Calculated properties

strontium aluminum fluoride (I4/m); r2SCAN meta-GGA; electronic permittivity: 2.07; lowest optical vibration at Γ: -77 cm⁻¹; highest vibration at Γ, with the longitudinal shift: 757 cm⁻¹
Ag₂ZnF₄ (I4/mmm); r2SCAN meta-GGA; electronic permittivity: 2.99; lowest optical vibration: 24 cm⁻¹; highest vibration at Γ, with the longitudinal shift: 515 cm⁻¹